With DFT-PBEsol, we obtain for the (100) face of lanthanum copper oxide (La4Cu2O) (No. 139) (4.9 Å film) an average DOS within approximately ±0.2 eV of the Fermi level of 1.197 states/eV per atom.
Calculations on the (010) face of V3W2Mo3 intermetallic (No. 71) (8.7 Å film) with DFT-HSE06 yield an average DOS within approximately ±0.2 eV of the Fermi level of 0.521 states/eV per atom.